{"compound": "CoRuP", "space_group": "F-43m, no. 216", "method": "DFT-r2SCAN", "G [GPa]": 67, "modulus of elasticity in tension [GPa]": 182}